DFT results

PBEsol on HSE06 geometries gives a pair made of a W-on-Hf substitution and a La-on-Hf substitution in baddeleyite-type HfO2 (charge -1, spin 1, about C1 symmetry, nucleus: W with 7 O at 1.97 to 2.21 Å, part of the defect and with the most spin) (remark: transition-metal guests' couplings missed their lab check; the orbital term is left out, and may be large; the isotropic part lacks core polarization) a dipolar hyperfine constant T(¹⁸³W) (A∥ = A_iso + 2T) of -9.41 MHz.